Computed values

We ran hybrid DFT (HSE06) on a carbon-on-silicon substitution neighboring a nitrogen-on-oxygen substitution (CSi–NO) in alpha-quartz SiO2 (charge 0, spin 1/2, about C1 symmetry, nucleus: Si with 3 O at 1.61 to 1.62 Å and 1 N at 1.74 Å, 1.74 Å from the atom with the most spin) and found that its atomic spin population (Voronoi partitioning) is 0.010 electrons, its s contribution to the site's PAW-sphere spin magnetisation is -0.005 electrons, its local p-channel spin population (PAW-sphere projection) is -0.006 electrons and its d-projected spin magnetization within the atom's PAW sphere is 0.007 electrons.

We ran PBEsol on HSE06 geometries on C on O's site next to F on O's site in monoclinic HfO2 (P21/c) (charge 0, spin 1/2, on the O site with 4 Hf at a mean 2.20 Å and the O site with 3 Hf at a mean 2.08 Å, about C1 symmetry, nucleus: F with 3 Hf at 2.10 to 2.34 Å, part of the defect, 2.63 Å from the atom with the most spin) (remark: this charge is never the stable one) and found that its atomic spin population (Voronoi partitioning) is 0.001 electrons.

When cadmium at an interstitial site (Cd_i) in diamond cubic Si (Fd-3m, no. 227) (charge +1, spin 1/2, about Td symmetry, nucleus: Si with 4 Si at 2.35 Å, 9.73 Å from the atom with the most spin, mean of 12 alike) is calculated with PBEsol on HSE06 geometries (remark: this charge is never the stable one; probably depends on the cell's size), the atomic spin population (Voronoi partitioning) is 0.005 electrons.

When Pt on Si's site in beta-Si3N4 (P63/m) (charge -3, spin 1/2, about C1 symmetry, nucleus: Si with 4 N at 1.70 to 1.76 Å, 2.84 Å from the atom with the most spin) is calculated with r2SCAN on HSE06 geometries, the atomic spin population (Voronoi partitioning) is 0.016 electrons.

We ran hybrid DFT (HSE06) on iron at an interstitial site (Fe_i) in 4H-SiC (4H polytype, charge 0, spin 1, about C3v symmetry, nucleus: Si with 4 C at 1.87 to 1.94 Å and 1 Fe at 2.33 Å, 2.33 Å from the atom with the most spin, mean of 3 alike) and found that its atomic spin population (Voronoi partitioning) is -0.005 electrons, its local p-channel spin population (PAW-sphere projection) is 0.005 electrons and its d-projected spin magnetization within the atom's PAW sphere is -0.004 electrons.